We ran HSE06 on scheelite-type LuAsO$_{4}$ and found that its calculated E$_{g}$^dir is 5.867 eV. We ran B3PW91 on Li2CN2 (I4/mmm) and found that its calculated E$_{g}$^dir is 5.525 eV. We ran DD-r2SCANH on Tl2NaIrF6 (Fm-3m) and found that its calculated E$_{g}$^dir is 5.559 eV. When Mo$_{2}$SSe$_{2}$Te (R3m) (+2.4% equibiaxial strain in (0001)) is calculated with LC-ωPBE, the calculated E$_{g}$^dir is 3.690 eV.